Relaxed structures from a DFT study of interstitial Ti in InAl3P4 (P-43m)

They can include metastable forms and reference structures, such as a clean host or a free molecule. Learned potentials proposed many of the starting structures, and made any amorphous part.

A periodic cell (Al18In6P24Ti, charge +3, atomic moments summing to 0.7 μB), relaxed in HSE06:
49
Lattice="-5.5794 -5.5794 5.5794 -5.5794 5.5794 5.5794 -5.5794 0 -11.1589" pbc="T T T"
P -9.692 -1.483 -7.018
P -7.038 1.42 -7.047
Al -8.402 2.766 -5.702
Al -8.404 -2.819 -5.557
In -5.678 0.056 -5.48
P -9.734 -4.142 -4.112
P -12.631 -1.478 -4.082
P -7.03 -1.527 -4.112
P -9.752 1.398 -4.132
Al -11.177 -2.812 -2.79
Al -8.38 -0.175 -2.764
Al -11.307 2.765 -2.775
Ti -8.341 2.766 -2.769
Al -2.76 -0.022 -2.743
P -4.108 -1.48 -1.455
P -7.002 -4.131 -1.404
P -9.726 -1.537 -1.41
P -12.667 1.414 -1.422
P -6.997 1.39 -1.403
P -9.739 4.129 -1.388
In -11.066 0.075 -0.078
Al -8.334 -2.809 0.037
In -5.471 -0.12 0.122
Al -8.38 2.792 0.176
P -12.558 -1.445 1.445
P -9.657 -4.174 1.46
P -7.043 -1.477 1.495
P -1.481 -1.457 1.46
P -9.71 1.408 1.526
P -4.117 1.457 1.484
P -7.006 4.118 1.505
Al -10.982 -2.804 2.817
Al -5.577 -2.823 2.815
Al -8.34 -0.025 2.837
Al -2.817 -0.026 2.799
Al -13.935 0.127 2.818
Al -11.149 2.769 2.835
Al -5.579 2.754 2.817
P -7.027 -4.14 4.147
P -4.158 4.129 4.125
P -9.665 -1.461 4.184
P -7.047 1.464 4.152
In -5.687 -0.117 5.505
Al -8.345 -2.83 5.608
In -11.143 -0.027 5.615
Al -8.39 2.763 5.611
In -5.599 5.558 5.595
P -9.712 1.437 7.056
Al -8.399 -0.022 8.367

A periodic cell (Al18In6P24Ti, charge +2, atomic moments summing to 1.5 μB), relaxed in HSE06 with forces of up to 0.15 eV/Å left:
49
Lattice="-5.5794 -5.5794 5.5794 -5.5794 5.5794 5.5794 -5.5794 0 -11.1589" pbc="T T T"
P -7.03 1.435 -7.044
Al -8.432 -2.739 -5.573
In -11.127 -0.011 -5.553
In -5.593 -0.017 -5.603
Al -8.322 2.766 -5.584
P -9.689 -4.128 -4.114
P -12.601 -1.464 -4.122
P -7.036 -1.468 -4.124
P -9.673 1.459 -4.112
Al -11.16 -2.814 -2.772
Al -8.399 -0.045 -2.783
Al -2.77 -0.001 -2.786
Al -11.137 2.841 -2.849
Al -5.655 2.607 -2.647
P -12.758 1.603 -1.607
P -4.123 -1.464 -1.482
P -9.686 4.114 -1.457
P -15.247 -1.458 -1.434
P -9.73 -1.468 -1.352
P -7.117 1.364 -1.378
In -11.367 0.213 -0.223
Al -8.227 -2.959 -0.097
In -16.717 0.005 -0.009
In -5.549 -0.03 0.011
Al -8.391 2.781 0.025
P -9.704 -4.12 1.443
P -12.49 -1.463 1.428
Ti -9.772 -1.396 1.384
P -1.455 -1.426 1.43
P -9.719 1.357 1.433
P -4.119 1.453 1.442
P -7.065 -1.474 1.451
P -7.037 4.109 1.454
Al -13.935 -0.044 2.746
Al -5.592 -2.821 2.796
Al -2.789 0.001 2.777
Al -11.133 2.782 2.752
Al -5.534 2.815 2.779
Al -8.227 0.107 2.912
P -12.536 1.366 4.029
P -7.03 -4.141 4.118
P -9.681 -1.482 4.083
P -4.154 -1.441 4.09
P -6.955 1.534 4.195
Al -8.333 -2.819 5.577
In -11.146 -0.043 5.577
Al -8.384 2.817 5.593
P -9.729 1.453 7.003
Al -8.413 -0.023 8.315

A periodic cell (Al18In6P24Ti, charge +1, atomic moments summing to 2 μB), relaxed in HSE06 with forces of up to 0.15 eV/Å left:
49
Lattice="-5.5794 -5.5794 5.5794 -5.5794 5.5794 5.5794 -5.5794 0 -11.1589" pbc="T T T"
P -7.039 -1.442 -9.694
P -7.047 1.489 -7.039
Al -8.345 -2.777 -5.61
In -5.583 0.025 -5.58
Al -8.487 2.683 -5.474
P -9.641 -4.177 -4.2
P -7.043 -1.438 -4.131
P -9.782 1.402 -4.05
Al -11.071 -2.894 -2.911
Al -5.603 -2.73 -2.751
Al -8.375 -0.01 -2.765
Al -2.792 0.029 -2.792
Al -11.191 2.804 -2.756
P -7.066 -4.097 -1.468
P -15.266 -1.457 -1.462
P -9.765 -1.45 -1.459
P -4.126 -1.409 -1.45
P -12.616 1.404 -1.452
P -7.042 1.474 -1.466
P -9.71 4.144 -1.459
Ti -12.567 -1.386 -1.395
Al -8.406 -2.775 -0.001
In -5.595 0.023 0.002
Al -8.326 2.853 -0.017
In -10.976 0.181 0.171
P -12.605 -1.447 1.396
P -7.063 -1.43 1.444
P -9.71 -4.114 1.453
P -4.131 1.462 1.455
P -7.018 4.158 1.468
P -9.59 1.593 1.57
Al -11.164 -2.781 2.766
Al -5.62 -2.744 2.801
Al -13.929 -0.014 2.776
Al -8.336 0.007 2.837
Al -2.8 0.024 2.784
Al -5.568 2.796 2.778
P -7.044 -4.105 4.131
P -9.714 -1.448 4.116
P -4.123 -1.444 4.12
P -7.014 1.483 4.143
In -11.187 0.01 5.54
Al -8.395 -2.788 5.584
In -5.6 -0.022 5.578
Al -8.363 2.835 5.562
In -5.598 5.568 5.554
P -9.784 1.545 6.965
P -7.066 -1.455 7.056
Al -8.498 0.115 8.252

A periodic cell (Al18In6P24Ti, atomic moments summing to 2.1 μB), relaxed in HSE06:
49
Lattice="-5.5794 -5.5794 5.5794 -5.5794 5.5794 5.5794 -5.5794 0 -11.1589" pbc="T T T"
P -7.045 1.454 -7.034
Al -8.369 -2.744 -5.581
In -11.153 -0.002 -5.574
In -5.582 -0.001 -5.593
Al -8.367 2.777 -5.581
P -9.748 -4.11 -4.11
P -7.017 -1.453 -4.124
P -9.696 1.455 -4.131
Al -11.187 -2.781 -2.775
Al -8.348 0.01 -2.811
Al -2.797 -0.002 -2.806
Al -11.131 2.798 -2.809
Al -5.55 2.77 -2.785
P -7.023 -4.116 -1.458
P -9.65 -1.489 -1.497
P -4.123 -1.448 -1.461
P -12.566 1.471 -1.474
P -7.029 1.459 -1.46
P -9.703 4.11 -1.445
Al -8.349 -2.797 0.003
Ti -13.945 0.003 -0.006
In -11.006 -0.018 -0.012
In -5.576 0.001 -0.004
In -0.147 -0.02 -0.001
Al -8.351 2.797 -0.003
P -9.699 -4.132 1.436
P -12.558 -1.456 1.489
P -1.502 -1.487 1.489
P -7.032 -1.446 1.455
P -9.669 1.474 1.469
P -4.127 1.461 1.456
P -7.03 4.133 1.45
Al -5.581 -2.789 2.788
Al -13.952 -0.003 2.844
Al -8.359 -0.001 2.8
Al -2.809 0.007 2.803
Al -11.155 2.791 2.786
Al -5.608 2.769 2.78
P -7.068 -4.105 4.104
P -4.139 -1.455 4.119
P -9.705 -1.446 4.122
P -7.038 1.448 4.14
P -4.177 4.12 4.083
Al -8.386 -2.782 5.576
In -11.157 0.002 5.575
Al -8.387 2.783 5.574
P -7.035 -1.468 7.018
P -9.714 1.462 7.032
Al -8.365 -0.004 8.311

A periodic cell (Al18In6P24Ti, charge -1, atomic moments summing to 2.4 μB), relaxed in HSE06:
49
Lattice="-5.5794 -5.5794 5.5794 -5.5794 5.5794 5.5794 -5.5794 0 -11.1589" pbc="T T T"
Al -8.328 0.002 -8.358
P -9.649 -1.443 -7.01
P -6.992 1.457 -7.022
Al -8.328 -2.793 -5.56
In -11.116 0.002 -5.561
In -5.538 0.002 -5.562
Al -8.329 2.777 -5.56
P -9.649 -4.134 -4.102
P -12.556 -1.464 -4.104
P -7.005 -1.444 -4.113
P -9.666 1.456 -4.098
P -12.563 4.137 -4.1
Al -11.104 -2.799 -2.775
Al -13.909 -0.033 -2.767
Al -8.325 0.002 -2.766
Al -2.746 0.064 -2.778
Al -11.131 2.783 -2.767
P -7.049 -4.145 -1.494
P -4.026 -1.42 -1.493
P -15.246 -1.467 -1.421
P -9.669 -1.443 -1.444
P -12.584 1.446 -1.439
P -7.008 1.485 -1.447
P -9.678 4.113 -1.436
Al -8.346 -2.775 0.011
Ti -5.537 -2.795 0.015
In -16.695 0.008 0.017
In -11.117 0.007 0.017
In -5.536 0.082 0.017
Al -8.334 2.803 0.026
P -9.674 -4.103 1.457
P -12.568 -1.467 1.457
P -7.049 -1.417 1.528
P -9.676 1.477 1.465
P -4.068 1.485 1.486
P -7.017 4.129 1.499
Al -11.112 -2.781 2.804
Al -5.531 -2.771 2.828
Al -13.906 -0.036 2.805
Al -8.333 0.065 2.818
Al -11.127 2.805 2.788
Al -5.545 2.799 2.813
P -6.978 -4.104 4.15
P -9.635 -1.458 4.119
P -6.983 1.478 4.162
Al -8.317 -2.78 5.594
In -11.117 -0.083 5.593
Al -8.312 2.805 5.609
P -9.612 1.433 7.111

A periodic cell (Al18In6P24Ti, charge -2, atomic moments summing to 2.2 μB), relaxed in HSE06:
49
Lattice="-5.5794 -5.5794 5.5794 -5.5794 5.5794 5.5794 -5.5794 0 -11.1589" pbc="T T T"
Al -8.334 0.01 -8.367
P -9.645 -1.438 -7.011
P -6.99 1.452 -7.022
P -9.663 4.11 -6.997
Al -8.329 -2.8 -5.56
In -11.123 0.008 -5.57
In -5.528 0.008 -5.556
Al -8.328 2.764 -5.559
P -9.649 -4.137 -4.102
P -12.553 -1.463 -4.102
P -7.009 -1.437 -4.114
P -9.668 1.452 -4.096
P -12.56 4.141 -4.1
Al -11.103 -2.809 -2.776
Al -5.557 -2.76 -2.782
Al -13.92 -0.026 -2.776
Al -8.319 0.01 -2.755
Al -2.749 0.05 -2.775
Al -11.134 2.772 -2.767
P -7.044 -4.15 -1.491
P -4.025 -1.421 -1.495
P -9.672 -1.441 -1.446
P -12.588 1.445 -1.436
P -7.001 1.49 -1.441
P -9.68 4.113 -1.44
Al -8.336 -2.762 0.003
Ti -5.538 -2.816 0.017
In -16.698 0.017 0.008
In -11.111 0.017 0.024
In -5.538 0.055 0.017
Al -8.34 2.807 0.025
P -9.662 -4.097 1.456
P -12.568 -1.468 1.453
P -7.053 -1.418 1.533
P -9.678 1.485 1.477
P -4.075 1.489 1.478
P -7.025 4.123 1.504
Al -11.11 -2.776 2.8
Al -5.522 -2.76 2.818
Al -13.894 -0.03 2.814
Al -8.33 0.052 2.816
Al -5.546 2.805 2.816
P -6.978 -4.096 4.14
P -9.631 -1.462 4.116
P -6.992 1.484 4.162
Al -8.313 -2.774 5.595
In -11.119 -0.111 5.593
Al -8.321 2.816 5.616
P -9.614 1.426 7.105

A periodic cell (Al18In6P24Ti, charge -4, atomic moments summing to 2.2 μB), relaxed in HSE06:
49
Lattice="-5.5794 -5.5794 5.5794 -5.5794 5.5794 5.5794 -5.5794 0 -11.1589" pbc="T T T"
Al -8.371 0.006 -8.351
P -7.048 1.471 -7.025
Al -8.367 -2.762 -5.581
In -11.157 0 -5.561
In -5.577 -0.002 -5.611
Al -8.366 2.818 -5.582
P -9.734 -4.032 -4.072
P -7.016 -1.442 -4.128
P -9.691 1.472 -4.141
Al -11.199 -2.767 -2.78
Al -13.949 0.021 -2.782
Al -8.365 0.011 -2.813
Al -2.787 0.005 -2.793
Al -11.119 2.811 -2.804
P -7.022 -4.121 -1.463
P -9.668 -1.469 -1.478
P -4.12 -1.473 -1.47
P -7.018 1.447 -1.468
P -12.583 1.55 -1.515
P -9.674 4.143 -1.469
Al -8.355 -2.806 -0.005
Ti -13.942 0.019 -0.005
In -11.111 -0.027 -0.02
In -5.576 -0.006 -0.007
In -0.044 -0.022 0.003
Al -8.358 2.78 -0.025
P -9.686 -4.145 1.436
P -9.686 1.454 1.435
P -7.047 4.119 1.438
P -12.585 -1.525 1.539
P -7.031 -1.47 1.464
P -1.482 -1.466 1.469
P -4.141 1.444 1.466
Al -11.111 -2.814 2.791
Al -5.582 -2.816 2.811
Al -13.944 0.027 2.779
Al -8.372 0.006 2.784
Al -11.155 2.764 2.765
Al -5.627 2.765 2.785
P -4.15 4.052 4.038
P -7.056 -4.125 4.138
P -9.686 -1.461 4.133
P -4.139 -1.446 4.123
P -7.055 1.435 4.136
Al -8.383 -2.802 5.6
In -11.154 0.009 5.574
Al -8.381 2.772 5.584
P -7.062 -1.437 7.038
P -9.714 1.456 7.042

A periodic cell (Al18In6P24Ti, charge -3, atomic moments summing to 1.9 μB), relaxed in HSE06:
49
Lattice="-5.5794 -5.5794 5.5794 -5.5794 5.5794 5.5794 -5.5794 0 -11.1589" pbc="T T T"
Al -8.331 0.001 -8.361
P -9.65 -1.445 -7.015
P -6.99 1.454 -7.023
P -9.664 4.108 -7.002
Al -8.327 -2.79 -5.56
In -11.12 0 -5.568
In -5.532 0 -5.559
Al -8.327 2.774 -5.559
P -9.649 -4.134 -4.105
P -12.558 -1.466 -4.103
P -7.004 -1.443 -4.109
P -9.668 1.454 -4.098
P -12.568 4.135 -4.104
Al -11.102 -2.799 -2.776
Al -5.549 -2.775 -2.773
Al -13.917 -0.027 -2.775
Al -8.323 0.001 -2.761
Al -2.751 0.063 -2.771
Al -11.133 2.783 -2.768
P -7.055 -4.141 -1.496
P -4.022 -1.418 -1.499
P -9.666 -1.446 -1.441
P -12.585 1.449 -1.437
P -7.008 1.487 -1.446
P -9.675 4.11 -1.437
Al -8.331 -2.775 0.013
Ti -5.539 -2.793 0.018
In -16.695 0.007 0.012
In -11.114 0.009 0.019
In -5.534 0.077 0.014
Al -8.332 2.8 0.03
P -9.668 -4.101 1.455
P -12.567 -1.469 1.458
P -7.054 -1.413 1.532
P -9.681 1.48 1.471
P -4.071 1.487 1.486
P -7.017 4.131 1.498
Al -11.108 -2.785 2.806
Al -5.532 -2.772 2.813
Al -13.898 -0.03 2.813
Al -8.328 0.063 2.812
Al -5.55 2.797 2.81
P -6.975 -4.1 4.148
P -9.634 -1.458 4.118
P -6.989 1.481 4.164
Al -8.321 -2.783 5.592
In -11.115 -0.075 5.59
Al -8.331 2.801 5.608
P -9.61 1.436 7.117

A periodic cell (Al18In6P24Ti, charge -1, atomic moments summing to 0.9 μB), relaxed in HSE06:
49
Lattice="-5.5794 -5.5794 5.5794 -5.5794 5.5794 5.5794 -5.5794 0 -11.1589" pbc="T T T"
Al -8.318 0.002 -8.352
P -9.646 -1.442 -7.016
P -6.992 1.466 -7.016
Al -8.327 -2.783 -5.558
In -11.108 0.002 -5.56
In -5.546 0 -5.565
Al -8.327 2.792 -5.559
P -9.644 -4.111 -4.091
P -12.565 -1.447 -4.108
P -7.005 -1.443 -4.103
P -9.666 1.466 -4.105
P -12.562 4.133 -4.102
Al -11.118 -2.788 -2.777
Al -13.913 -0.012 -2.771
Al -8.337 0.002 -2.771
Al -2.759 0.032 -2.763
Al -11.119 2.794 -2.768
P -12.592 1.471 -1.451
P -7.029 1.497 -1.465
P -7.004 -4.143 -1.443
P -15.246 -1.452 -1.425
P -9.675 -1.445 -1.445
P -4.071 -1.424 -1.447
P -9.669 4.131 -1.435
Al -8.387 -2.794 0.018
Ti -5.538 -2.763 0.018
In -16.68 0.011 0.032
In -11.131 0.015 0
In -5.53 0.171 0.011
Al -8.343 2.801 0.021
P -9.68 -4.129 1.475
P -12.563 -1.45 1.46
P -6.999 -1.424 1.478
P -9.662 1.448 1.457
P -4.051 1.497 1.506
P -7.03 4.108 1.508
Al -11.119 -2.784 2.798
Al -13.901 -0.014 2.808
Al -8.319 0.031 2.804
Al -11.117 2.782 2.757
Al -5.54 2.801 2.819
Al -5.537 -2.793 2.868
P -9.622 -1.482 4.106
P -6.976 1.453 4.143
P -6.993 -4.132 4.161
Al -8.311 -2.783 5.6
In -11.113 -0.139 5.591
Al -8.278 2.781 5.598
P -9.662 1.435 7.068

A periodic cell (Al18In6P24Ti, charge -1, atomic moments summing to 1.8 μB), relaxed in HSE06:
49
Lattice="-5.5794 -5.5794 5.5794 -5.5794 5.5794 5.5794 -5.5794 0 -11.1589" pbc="T T T"
Al -8.33 0.009 -8.363
P -9.643 -1.433 -7.003
P -6.996 1.458 -7.023
Al -8.328 -2.798 -5.559
In -11.116 0.01 -5.561
In -5.536 0.012 -5.565
Al -8.329 2.771 -5.559
P -9.648 -4.128 -4.097
P -12.557 -1.456 -4.106
P -7.008 -1.431 -4.121
P -9.665 1.456 -4.096
P -12.555 4.143 -4.098
Al -11.112 -2.803 -2.776
Al -13.911 -0.027 -2.769
Al -8.324 0.008 -2.761
Al -2.752 0.031 -2.772
Al -11.125 2.778 -2.766
P -7.037 -4.122 -1.494
P -4.048 -1.441 -1.477
P -15.243 -1.463 -1.421
P -9.678 -1.438 -1.448
P -12.588 1.454 -1.441
P -7.004 1.491 -1.449
P -9.675 4.121 -1.435
Al -8.374 -2.777 0.008
Ti -5.538 -2.8 0.017
In -16.688 0.015 0.019
In -11.122 0.015 0.014
In -5.537 0.092 0.017
Al -8.335 2.809 0.02
P -9.667 -4.114 1.469
P -12.568 -1.461 1.455
P -7.029 -1.438 1.516
P -9.659 1.463 1.461
P -4.072 1.491 1.487
P -7.019 4.124 1.499
Al -11.127 2.802 2.744
Al -11.115 -2.773 2.797
Al -13.902 -0.029 2.807
Al -8.327 0.03 2.812
Al -5.543 2.807 2.819
Al -5.529 -2.777 2.872
P -9.637 -1.462 4.12
P -6.988 1.466 4.149
P -6.995 -4.117 4.155
Al -8.317 -2.772 5.6
In -11.119 -0.099 5.593
Al -8.283 2.8 5.611
P -9.622 1.453 7.109

A periodic cell (Al18In6P24Ti, charge +4), relaxed in DD-RSH-CAM:
49
Lattice="-5.5794 -5.5794 5.5794 -5.5794 5.5794 5.5794 -5.5794 0 -11.1589" pbc="T T T"
P -7.112 1.4 -7.025
Al -8.388 -2.81 -5.787
In -5.47 0.103 -5.677
Al -8.418 2.784 -5.611
P -7.036 -1.462 -4.154
P -9.747 1.468 -4.166
P -9.729 -4.149 -4.145
Al -11.38 -2.81 -2.811
Ti -8.387 -2.798 -2.807
Al -2.772 -0.015 -2.772
Al -8.39 0.171 -2.808
Al -11.188 2.783 -2.832
Al -5.592 2.791 -2.77
P -7.046 -4.149 -1.464
P -9.739 -1.465 -1.457
P -12.599 1.404 -1.515
P -4.101 -1.449 -1.434
P -7.03 1.465 -1.448
P -9.742 4.054 -1.444
In -5.597 -0.012 -0.026
Al -8.343 2.793 -0.003
In -11.241 0.103 0.117
Al -8.378 -2.799 0.173
P -12.607 -1.523 1.414
P -9.629 1.428 1.444
P -4.158 1.445 1.426
P -9.729 -4.152 1.516
P -1.487 -1.465 1.468
P -7.019 -1.443 1.464
P -7.064 4.116 1.462
Al -2.848 -0.011 2.737
Al -5.595 -2.811 2.774
Al -13.968 -0.193 2.771
Al -8.333 -0.013 2.822
Al -10.979 2.781 2.786
Al -5.594 2.757 2.772
P -7.054 -4.102 4.11
P -9.702 -1.466 4.084
P -4.169 -1.448 4.084
P -7.033 1.453 4.124
P -4.122 4.108 4.084
In -5.722 5.441 5.437
Al -8.413 -2.818 5.565
In -5.598 -0.015 5.565
Al -8.359 2.762 5.572
In -11.046 -0.129 5.685
P -7.089 -1.45 6.986
P -9.713 1.475 7.027
Al -8.408 -0.015 8.332

A periodic cell (Al18In6P24Ti, charge +3, atomic moments summing to 0.8 μB), relaxed in DD-RSH-CAM:
49
Lattice="-5.5794 -5.5794 5.5794 -5.5794 5.5794 5.5794 -5.5794 0 -11.1589" pbc="T T T"
P -9.703 -1.483 -7.024
P -7.021 1.411 -7.04
Al -8.402 2.746 -5.705
Al -8.405 -2.813 -5.567
In -5.644 0.068 -5.454
P -9.735 -4.136 -4.12
P -12.636 -1.489 -4.075
P -7.018 -1.532 -4.123
P -9.772 1.392 -4.136
Al -11.173 -2.813 -2.784
Al -8.38 -0.18 -2.79
Al -11.317 2.762 -2.775
Ti -8.33 2.764 -2.773
Al -2.747 -0.025 -2.732
P -4.104 -1.481 -1.452
P -7.011 -4.124 -1.408
P -9.718 -1.526 -1.415
P -12.667 1.407 -1.416
P -6.997 1.385 -1.403
P -9.757 4.129 -1.39
In -11.048 0.086 -0.059
Al -8.333 -2.8 0.033
In -5.477 -0.13 0.121
Al -8.38 2.805 0.17
P -12.568 -1.434 1.444
P -9.629 -4.164 1.475
P -7.045 -1.483 1.503
P -1.492 -1.461 1.458
P -9.702 1.427 1.534
P -4.12 1.446 1.488
P -7.003 4.122 1.499
Al -10.976 -2.806 2.819
Al -5.578 -2.833 2.815
Al -8.343 -0.024 2.834
Al -2.811 -0.029 2.809
Al -13.955 0.135 2.827
Al -11.151 2.776 2.841
Al -5.575 2.76 2.811
P -7.05 1.469 4.134
P -4.151 4.121 4.127
P -7.029 -4.137 4.158
P -9.664 -1.461 4.182
In -5.718 -0.123 5.49
Al -8.354 -2.832 5.615
In -11.152 -0.018 5.601
Al -8.388 2.756 5.606
In -5.6 5.552 5.595
P -9.711 1.435 7.052
Al -8.4 -0.025 8.368

A periodic cell (Al18In6P24Ti, charge +2, atomic moments summing to 1.6 μB), relaxed in DD-RSH-CAM:
49
Lattice="-5.5794 -5.5794 5.5794 -5.5794 5.5794 5.5794 -5.5794 0 -11.1589" pbc="T T T"
P -7.026 1.422 -7.034
Al -8.423 -2.739 -5.57
In -11.144 -0.003 -5.564
In -5.563 -0.008 -5.58
Al -8.326 2.755 -5.585
P -9.688 -4.131 -4.12
P -12.595 -1.467 -4.117
P -7.026 -1.466 -4.122
P -9.674 1.451 -4.107
Al -11.163 -2.828 -2.768
Al -8.393 -0.047 -2.784
Al -2.754 -0.005 -2.77
Al -11.134 2.842 -2.848
Al -5.653 2.622 -2.644
P -12.762 1.607 -1.616
P -4.12 -1.47 -1.484
P -9.68 4.108 -1.452
P -15.238 -1.457 -1.439
P -9.732 -1.47 -1.367
P -7.117 1.378 -1.39
In -11.383 0.209 -0.242
Al -8.228 -2.944 -0.094
In -16.72 0 -0.014
In -5.562 -0.024 -0.01
Al -8.386 2.779 0.03
P -12.507 -1.468 1.428
Ti -9.779 -1.391 1.377
P -1.455 -1.425 1.437
P -9.723 1.358 1.427
P -4.124 1.447 1.442
P -9.685 -4.121 1.463
P -7.052 -1.472 1.454
P -7.036 4.104 1.46
Al -13.942 -0.045 2.747
Al -5.578 -2.821 2.797
Al -2.791 0 2.783
Al -11.131 2.78 2.753
Al -5.527 2.814 2.783
Al -8.229 0.102 2.912
P -12.556 1.383 4.023
P -7.019 -4.133 4.122
P -9.676 -1.481 4.099
P -4.152 -1.44 4.101
P -6.97 1.54 4.185
Al -8.328 -2.824 5.589
In -11.179 -0.037 5.551
Al -8.385 2.818 5.601
P -9.74 1.442 6.988
Al -8.414 -0.022 8.307

A periodic cell (Al18In6P24Ti, charge +1, atomic moments summing to 2.1 μB), relaxed in DD-RSH-CAM:
49
Lattice="-5.5794 -5.5794 5.5794 -5.5794 5.5794 5.5794 -5.5794 0 -11.1589" pbc="T T T"
P -7.042 -1.439 -9.687
P -7.039 1.473 -7.031
Al -8.35 -2.778 -5.61
In -5.553 0.023 -5.555
Al -8.483 2.685 -5.484
P -9.648 -4.17 -4.194
P -7.047 -1.436 -4.133
P -9.771 1.411 -4.052
Al -11.079 -2.893 -2.904
Al -5.605 -2.724 -2.754
Al -8.379 -0.01 -2.767
Al -2.783 0.027 -2.786
Al -11.193 2.801 -2.759
P -7.066 -4.095 -1.475
P -9.758 -1.453 -1.455
P -4.125 -1.411 -1.453
P -7.053 1.483 -1.474
P -9.708 4.14 -1.464
Ti -12.569 -1.385 -1.396
P -12.614 1.409 -1.447
Al -8.399 -2.776 -0.001
In -5.615 0.02 -0.019
Al -8.332 2.855 -0.016
In -10.97 0.171 0.178
P -12.606 -1.448 1.403
P -7.066 -1.43 1.445
P -4.145 1.456 1.446
P -9.694 -4.104 1.468
P -7.019 4.157 1.465
P -9.594 1.596 1.572
Al -11.161 -2.777 2.769
Al -5.616 -2.747 2.793
Al -13.933 -0.01 2.773
Al -8.336 0.012 2.836
Al -2.808 0.028 2.782
Al -5.574 2.789 2.775
P -7.04 -4.101 4.13
P -9.712 -1.444 4.114
P -4.123 -1.447 4.116
P -7.015 1.477 4.149
In -11.193 0.012 5.534
Al -8.402 -2.794 5.581
In -5.59 -0.021 5.588
Al -8.361 2.838 5.563
In -5.595 5.567 5.559
P -7.072 -1.46 7.048
P -9.776 1.541 6.963
Al -8.494 0.115 8.253
P -9.694 -1.46 9.688

A periodic cell (Al18In6P24Ti, atomic moments summing to 2.1 μB), relaxed in DD-RSH-CAM with forces of up to 0.19 eV/Å left:
49
Lattice="-5.5794 -5.5794 5.5794 -5.5794 5.5794 5.5794 -5.5794 0 -11.1589" pbc="T T T"
P -7.03 1.437 -7.02
Al -8.369 -2.735 -5.576
In -11.154 -0.003 -5.575
In -5.548 -0.002 -5.561
Al -8.359 2.765 -5.58
P -9.746 -4.111 -4.107
P -7.014 -1.453 -4.117
P -9.695 1.454 -4.126
Al -11.193 -2.789 -2.771
Al -8.349 0.01 -2.81
Al -2.789 -0.002 -2.798
Al -11.131 2.8 -2.807
P -7.033 -4.098 -1.468
P -9.648 -1.498 -1.506
P -4.119 -1.448 -1.457
P -12.585 1.481 -1.485
P -7.04 1.474 -1.469
P -9.697 4.105 -1.44
Al -8.347 -2.786 0.006
Ti -13.943 0.004 -0.003
In -11.026 -0.023 -0.046
In -5.599 0.005 -0.025
In -0.151 -0.026 -0.006
Al -8.353 2.798 0.007
P -9.682 -4.118 1.453
P -12.561 -1.458 1.491
P -1.504 -1.49 1.494
P -7.032 -1.444 1.461
P -9.683 1.46 1.457
P -4.133 1.452 1.451
P -7.027 4.132 1.455
Al -11.125 -2.803 2.8
Al -5.575 -2.79 2.786
Al -8.359 0.005 2.8
Al -2.806 0.011 2.804
Al -11.146 2.794 2.784
Al -5.602 2.766 2.779
Al -13.954 -0.002 2.85
P -7.066 -4.099 4.104
P -4.135 -1.454 4.116
P -9.699 -1.443 4.123
P -7.038 1.452 4.139
P -4.164 4.112 4.085
Al -8.388 -2.785 5.581
In -11.182 0.005 5.55
Al -8.387 2.781 5.58
P -7.035 -1.474 7.02
P -9.723 1.455 7.021
Al -8.369 -0.006 8.3

A periodic cell (Al18In6P24Ti, charge -1, atomic moments summing to 2.4 μB), relaxed in DD-RSH-CAM:
49
Lattice="-5.5794 -5.5794 5.5794 -5.5794 5.5794 5.5794 -5.5794 0 -11.1589" pbc="T T T"
Al -8.329 0.005 -8.353
P -9.646 -1.447 -7.011
P -6.987 1.455 -7.017
Al -8.327 -2.793 -5.556
In -11.128 0.002 -5.574
Al -8.327 2.776 -5.558
In -5.529 0.001 -5.548
P -9.656 -4.137 -4.107
P -12.556 -1.465 -4.101
P -7.007 -1.444 -4.107
P -9.669 1.454 -4.101
P -12.568 4.135 -4.091
Al -11.103 -2.799 -2.772
Al -13.904 -0.033 -2.764
Al -8.329 0.005 -2.767
Al -2.738 0.065 -2.776
Al -11.128 2.781 -2.765
P -7.057 -4.131 -1.502
P -4.021 -1.42 -1.489
P -7.014 1.497 -1.454
P -15.24 -1.467 -1.422
P -9.662 -1.447 -1.444
P -12.58 1.446 -1.433
P -9.676 4.112 -1.433
Al -8.343 -2.769 0.019
Ti -5.537 -2.799 0.014
In -16.712 0.004 0.005
In -11.107 0.004 0.027
In -5.545 0.086 -0.002
Al -8.336 2.804 0.031
P -9.664 -4.102 1.465
P -12.57 -1.466 1.461
P -7.04 -1.414 1.53
P -9.673 1.479 1.473
P -4.074 1.479 1.483
P -7.014 4.125 1.499
Al -11.109 -2.779 2.801
Al -5.521 -2.775 2.824
Al -13.914 -0.036 2.802
Al -8.331 0.066 2.82
Al -11.121 2.812 2.79
Al -5.539 2.799 2.813
P -6.981 -4.093 4.147
P -9.63 -1.464 4.117
P -6.989 1.485 4.157
Al -8.32 -2.781 5.603
In -11.14 -0.088 5.56
Al -8.313 2.802 5.617
P -9.619 1.418 7.101

A periodic cell (Al18In6P24Ti, charge -2, atomic moments summing to 2.2 μB), relaxed in DD-RSH-CAM:
49
Lattice="-5.5794 -5.5794 5.5794 -5.5794 5.5794 5.5794 -5.5794 0 -11.1589" pbc="T T T"
Al -8.336 0.014 -8.362
P -9.641 -1.443 -7.01
P -6.987 1.452 -7.017
Al -8.328 -2.801 -5.555
In -11.133 0.007 -5.581
Al -8.327 2.762 -5.556
In -5.523 0.006 -5.546
P -9.654 -4.139 -4.104
P -12.552 -1.464 -4.098
P -7.009 -1.439 -4.108
P -9.672 1.45 -4.098
P -12.566 4.139 -4.09
Al -11.1 -2.809 -2.772
Al -5.547 -2.753 -2.782
Al -13.915 -0.026 -2.774
Al -8.321 0.013 -2.758
Al -2.741 0.052 -2.772
Al -11.131 2.771 -2.765
P -7.054 -4.131 -1.501
P -4.018 -1.422 -1.489
P -15.237 -1.469 -1.418
P -9.663 -1.443 -1.446
P -12.584 1.445 -1.431
P -7.009 1.504 -1.449
P -9.678 4.112 -1.438
Al -8.335 -2.755 0.014
Ti -5.538 -2.818 0.016
In -16.712 0.012 0
In -11.104 0.012 0.031
In -5.553 0.06 -0.004
Al -8.34 2.813 0.031
P -9.656 -4.096 1.463
P -12.571 -1.467 1.457
P -7.044 -1.417 1.537
P -9.674 1.486 1.48
P -4.082 1.481 1.474
P -7.019 4.121 1.507
Al -11.107 -2.772 2.797
Al -5.513 -2.766 2.817
Al -13.9 -0.03 2.813
Al -8.328 0.053 2.818
Al -5.537 2.804 2.817
P -6.98 -4.088 4.14
P -9.623 -1.469 4.114
P -6.996 1.491 4.158
Al -8.314 -2.776 5.604
In -11.149 -0.117 5.551
Al -8.32 2.811 5.625
P -9.624 1.408 7.094
